According to GGA-PBEsol, PtFe4 (I4/mmm) has a volume of 12.1 Å³ per atom.
According to SevenNet-l3i5 (machine-learned potential), ZrSi5N8 (Pm) has a volume of 11.8 Å³ per atom.
In experiments on unstrained AlSb (F-43m), the hole mass is 0.4 m_e. At the PBE+D3 level, zincblende AlSb (-0.5% axial strain in the [111] direction) shows a hole mass (harmonic mean over directions) of 0.177 m_e.
At the SevenNet-l3i5 (machine-learned potential) level, TiSiC2 (P63mc) (-4.5% axial strain in the [1-100] direction) shows a volume of 11.7 Å³ per atom.
At the GGA-PBE level, the sodium niobium tungsten oxide NaNbWO6 (R3) shows a mean electron effective mass of 1.00 electron masses.
According to PBE0, ordered W0.5Mo0.5SeTe (P3m1) ((0001) in-plane biaxial strain of +0.75%) has a computed smallest direct gap of 2.329 eV.
According to GGA-PBE, Ga2NAs (P3m1) has a lattice constant a of 3.627 Å, a lattice constant c of 6.097 Å, a density of 5.460 g/cm³ and a mean distance to the nearest neighbour of 2.118 Å.
In experiments on HfAl3 (I4/mmm), the band gap is 0 eV (metallic, no gap). According to SCAN, L12 HfAl3 has a computed band gap of 0.00 eV.
At the r²SCAN level, the strontium nickel oxide SrNi3O4 (R-3c) shows a largest spin moment on one atom of 0.940 μB.
At the GGA-PBE level, AlB4N5 (R3m) shows a computed smallest direct gap of 3.943 eV.
At the PET-OMat-S (machine-learned potential) level, the gold silver antimonide Au2AgSb (P-6m2) shows a shear modulus (Hill average) of 10.79 GPa, a Young's modulus (Hill average) of 31.06 GPa, an elastic constant C11 of 88.75 GPa, an elastic constant C12 of 84.27 GPa, an elastic constant C13 of 70.30 GPa and an elastic constant C33 of 141.4 GPa.
According to PET-MAD-S 1.6 (machine-learned potential), KSrN (P42/mmc) has a lowest optical phonon at the zone centre (negative if imaginary) of -253.9 cm⁻¹.